Simulation summary

With r²SCAN on HSE06 geometries, we obtain for a substitutional C impurity at the O site paired with a substitutional Cl impurity at the O site in monoclinic zirconia (P2_1/c) (charge -2, spin 1/2, on the O site with 4 Zr at a mean 2.21 Å and the O site with 3 Zr at a mean 2.09 Å, about C1 symmetry, nucleus: O with 4 Zr at 2.11 to 2.31 Å, 2.11 Å from the atom with the most spin) a ¹⁷O quadrupole coupling constant of -0.32 MHz and a Voronoi atomic spin population ρ of 0.068 electrons.
Calculations on a substitutional Si impurity at the Hf site paired with the N interstitial in monoclinic hafnium oxide (charge +2, spin 1/2, about C1 symmetry, nucleus: O with 3 Hf at 2.05 to 2.13 Å, 2.51 Å from the atom with the most spin) with PBEsol on HSE06 geometries (remark: the sign means little, as η is near 1) yield a ¹⁷O quadrupole coupling constant of 0.51 MHz.
Calculations on a substitutional C impurity at the O site paired with a substitutional Zn impurity at the Al site in corundum (alumina) (charge +2, spin 1/2, about C1 symmetry, nucleus: O with 1 C at 1.41 Å and 2 Al at 1.88 to 1.98 Å, 1.41 Å from the atom with the most spin) with r²SCAN on HSE06 geometries yield a ¹⁷O quadrupole coupling constant of -7.98 MHz and a Voronoi atomic spin population ρ of 0.079 electrons.